Calculated properties

## surface-hydroxylated (0001) α-Al$_{2}$O$_{3}$ (areal density of bridging OH = 15.3 nm⁻²), surface O atom (bonded to H and 2 Al, and to C of the adsorbate; donating 2 H bonds to O; level with the adsorbate-free surface's top heavy atom) beside intact adsorbed CH2, 0.73 nm⁻² coverage
r2SCAN on r2SCAN+rVV10 geometries results
remark: at best metastable, as a reacted form is lower
ground-state QTAIM charge of O: -1.36 e
atoms-in-molecules (AIM) charge on O with the core vacancy present and its charge counted: -1.03 e

## polar Pca2₁ phase of Hf$_{0.5}$Zr$_{0.5}$O$_{2}$ with 6.25 cat.% Ti, +2% biaxial strain relative to the polar phase's (001) plane, lowest-energy orientation for this phase, one Hf$_{15}$Zr$_{15}$Ti$_{2}$O$_{64}$ SQS cell
DFT-r2SCAN results
remark: not checked against measurements
smallest of the three pseudocubic lattice parameters: 4.988 Å
intermediate pseudocubic lattice parameter: 5.131 Å
maximum pseudocubic lattice parameter: 5.370 Å

## reconstruction of the clean β-phase Ga$_{2}$O$_{3}$ (010) face, after HCl adsorption (5.1 molecules nm⁻²), removal of one surface atom as H2O(g), 1.37 nm^2 surface supercell
RPBE//r2SCAN+rVV10 results
remark: not checked against measurements; a rebuilt layer, which a real surface needn't reach; an upper bound
minimum removal energy over the sites sampled, any ligands coming from the surface: 1.23 eV

## gaseous Zr(NMe2)(OH)3, name: (dimethylamido)trihydroxozirconium
r2SCAN-D4//ωB97X-D3(BJ) results
remark: not checked against measurements
vertical ionization energy: 7.76 eV
adiabatic ionization energy: 7.15 eV